With HISS, we obtain for an O vacancy near the interface of amorphous SiO2 on β-Ga2O3(-201) (1.0 Å into the β-Ga2O3 from interface 1, at a site bonded to 3 Ga + 1 Si) (remark: one site in one model; not converged with the cell's size; the same calculation in HSE06 missed its lab check) a transition level above valence band of β-Ga2O3 (+2/0) of 4.45 eV. With r2SCAN meta-GGA, we obtain for C on O's site with added H near the interface of amorphous Al2O3 on β-Ga2O3(-201) (0.8 Å into the β-Ga2O3 from interface 1) (remark: one site in one model; a metastable level in HSE06; the passivant doesn't stay bonded at the defect; the same calculation in HSE06 missed its lab check) a transition level above valence band of β-Ga2O3 (+2/+1) of 0.65 eV and a transition level above valence band of β-Ga2O3 (+1/0) of 2.14 eV.